According to HSE, a MIM capacitor stack with an amorphous Al₂O₃ dielectric, TaN(001) electrodes and 4.8 added O atoms per nm² (interface #2) (remark: one small model of the interface; this method failed its lab check) has an electron Schottky barrier height at the metal/oxide interface of 2.10 eV.
At the LAK level, a stack of monoclinic HfO2(010) between W(110) electrodes with 5.6 more O per nm² (interface #1) (remark: one small model of the interface; the same calculation in HSE06 failed its lab check) shows an electron Schottky barrier height at the metal/oxide interface of 1.19 eV.